SnSrP (P4/nmm), r2SCAN structure by LAK (remark: without dispersion, so weakly bound layers or chains may lie too far apart) -> ρ₀λ product along a (constant mean free path approximation) 19.8 ×10⁻¹⁶ Ω m², resistivity–mean free path product for transport along c, constant-λ approximation 92.0 ×10⁻¹⁶ Ω m², product of bulk resistivity and electron mean free path ρ0λ (constant λ, conductivity averaged over directions) 26.8 ×10⁻¹⁶ Ω m²
a-HfO2 functionalized with OH at 6.7 groups/nm², C atom (bonded to 3 H and C; one of 4 alike) of intact adsorbed Si(OEt)4, coverage 0.84 per nm² by r2SCAN ΔSCF on r2SCAN+rVV10 geometries (remark: not checked against measurements; one small patch, and a learned potential made the glass; a bond of the surface opens) -> core-level C 1s binding-energy shift (relative to C bonded to 3 H and C in gaseous Si(OEt)4) -0.74 eV, initial-state part of the C 1s shift (relative to C bonded to 3 H and C in gaseous Si(OEt)4) 0.32 eV, final-state (screening) part of the C 1s shift (relative to C bonded to 3 H and C in gaseous Si(OEt)4) -1.06 eV
the reaction CHCHCHCHCHO* → CHCHCHCHCO* + H* on Rh(111) by harmonic transition-state theory on rev-vdW-DF2 (remark: this method missed its lab check on barriers) -> lg(k_fwd/s⁻¹) at 200 °C 10.7, lg(k_fwd/s⁻¹) at 300 °C 11.1, lg(k_fwd/s⁻¹) at 400 °C 11.4, log10 kb (s⁻¹ per site, unit coverages) at 300 °C 6.1
gas-phase ion-pair formation e⁻ + Sc(MeCp) → Sc⁺ + MeCp⁻ + e⁻ by CCSD(T)//ωB97X-D3(BJ) (remark: not checked against measurements) -> reaction threshold energy from thermochemistry at 0 K 8.44 eV
TiO2 (brookite, 8 f.u.) with Lu-for-Ti substitution (×2) and O vacancy (×1), lowest arrangement found, stress-free, space group P-1 by r2SCAN+rVV10 (remark: not checked against measurements; the brookite cell is partly reconstructed; the brookite cell's phonons weren't tested) -> shortest lattice parameter 5.059 angstrom, intermediate unit-cell dimension 5.202 angstrom, lattice constant along the longest crystallographic axis 10.089 angstrom, volume per formula unit 32.86 Å³, maximum displacement from an ideal lattice site 1.11 angstrom
P at the (210)[001] Σ5 STGB of bcc Mo, substituting for Mo, 1.13 solute atoms per nm² by r²SCAN -> minimum P-Mo distance 2.44 angstrom, net Bader charge of the P solute atom -1.22 e, segregation-induced normal expansion of the grain boundary, relative to the undecorated boundary -0.04 angstrom
gas-phase dissociative ionization e⁻ + AcOtBu → (CH3)3COCO⁺ (as loosely held pieces) + CH3 + 2 e⁻, parent molecule: tert-butyl acetate by r2SCAN-D4//ωB97X-D3(BJ) -> reaction threshold energy from thermochemistry at 0 K 9.27 eV
gas-phase DEA reaction AlH(NCO) + e⁻ → Al(NCO)⁻ + H by CCSD(T)//ωB97X-D3(BJ) (remark: not checked against measurements) -> reaction threshold energy from thermochemistry at 0 K 1.28 eV
amorphous indium gallium zinc oxide with an atomic ratio of In:Ga:Zn = 10:1:1, 10 O atoms (those within 4 Å of the defect) at an O vacancy (charge +2; the missing O was bonded to 3 In; nearest metals In at 2.3 Å, In at 2.3 Å, In at 2.5 Å, In at 3.1 Å and In at 3.2 Å) by r²SCAN (remark: not checked against measurements; a learned potential made the glass; without the cell's charged background, about 0.2 eV higher per unit of positive charge) -> mean initial-state O 1s core-level shift (CLS) in binding energy vs. the same atoms without the defect 0.07 eV
clean AlN(10-10), surface Al atom (bonded to 3 N, and to O of the adsorbate; 0.1 Å above the adsorbate-free surface's top heavy atom) beside reacted MeOH (split into CH3O (on Al) and H (on N)), coverage 1.08 per nm² by PBEsol ΔSCF on r2SCAN+rVV10 geometries (remark: its lab check passed, but had no case like this; other products may be lower) -> Al 2p3/2 binding energy shift relative to the substrate peak 0.28 eV
CoSi2(111) surface reaction SiH2Cl2* → SiHCl2* + H* (Si-terminated slab, 16.1 at./nm² of preadsorbed Si), 1.12 nm² cell by harmonic transition-state theory on optB88-vdW//rev-vdW-DF2 (remark: the same calculation in rev-vdW-DF2 missed its lab check on clean surfaces' barriers) -> lg(k_fwd/s⁻¹) at 200 °C 5.8, lg(k_fwd/s⁻¹) at 300 °C 6.9, lg(k_fwd/s⁻¹) at 400 °C 7.7, log10 kb (s⁻¹ per site, unit coverages) at 300 °C 0.5, base-10 logarithm of the reactive sticking coefficient at 300 °C -5.4
electron ionization of gaseous Ir(CO)2 with neutral loss of Ir(CO) to leave CO⁺ and 2 free electrons by B2GP-PLYP-D3(BJ)//ωB97X-D3(BJ) (remark: not checked against measurements) -> reaction threshold energy from thermochemistry at 0 K 16.12 eV
amorphous In2O3, In atom (bonded to 4 O at 2.01 to 2.06 Å), defect-free, quenched sample 4 by HSE06 on r2SCAN geometries (remark: such values missed their lab check, which had only other elements; a learned potential made the glass) -> ¹¹⁵In NQCC (C_Q) 108 MHz
an extra Ga atom in amorphous In2O3, charge +3, mean over cells by PBEsol on r2SCAN geometries (remark: not checked against measurements; a learned potential made the glass) -> Em for migration 10 Å away from the lowest-energy site 2.38 eV
gaseous BH2(NHtBu), name: (tert-butylamino)borane by r2SCAN-D4//ωB97X-D3(BJ) (remark: this method's mean absolute error is over its lab check's limit) -> ionization energy without geometry relaxation 9.61 eV
gas-phase reaction e + ReO2Cl → ReO2 + Cl⁺ + 2e by PBE0-D3(BJ)//ωB97X-D3(BJ) (remark: not checked against measurements) -> reaction threshold energy from thermochemistry at 0 K 17.64 eV